crystal & case & theory & remark & ⁶⁹Ga A-tensor eigenvalue of least magnitude [MHz] & middle principal value of A(⁶⁹Ga) by magnitude [MHz] & gallium-69 hyperfine parameter along the principal axis of strongest coupling [MHz] \\
\hline
monoclinic Ga$_2$O$_3$ & In$_{\mathrm{Ga}}$-V$_{\mathrm{Ga}}$ pair, charge -2, spin 1/2, on the Ga site with 4 O at a mean 1.84 Å and the Ga site with 6 O at a mean 2.00 Å, about Cs symmetry, nucleus: Ga with 6 O at 1.93 to 2.06 Å, part of the defect, 3.59 Å from the atom with the most spin & HSE06 & the isotropic part lacks core polarization & -0.45 & -1.66 & -1.73 \\
GaN & Cd$_{\mathrm{Ga}}$-V$_{\mathrm{N}}$ pair, charge +1, spin 1/2, about Cs symmetry, nucleus: Ga with 3 N at 1.89 Å, 3.24 Å from the atom with the most spin & HSE06 & this charge is never the stable one; the isotropic part lacks core polarization & 12.6 & -45.2 & -45.2 \\